Simulation summary

hafnium diboride (HfB2) (P6/mmm), Co impurity, element-rich limits at μi = μi(pure element) or where a vacancy formation energy reaches zero, other compounds neglected by DFT-r2SCAN (remark: this method missed its lab check; may not be converged with the cell's size; this route is in doubt) → Hf-rich equilibrium activation enthalpy of diffusion via V_Hf, with its most stable site as the zero of energy 12.62 eV, B-rich equilibrium activation enthalpy of diffusion via V_Hf, with its most stable site as the zero of energy 6.19 eV